Computed values

HSE06 on r2SCAN geometries gives a Ga atom (bonded to 4 O; 2.42 Å from the defect) at interstitial H (charge +1; as a hydroxyl; nearest metals Zn at 2.3 Å, Ga at 2.4 Å, Zn at 2.8 Å, Zn at 2.9 Å and Zn at 3.1 Å) in low-density amorphous InGaZnO4 (5.53 g/cm³) (remark: such values missed their lab check; a learned potential made the glass) a quadrupole coupling C_Q of ⁷¹Ga of 23.7 MHz.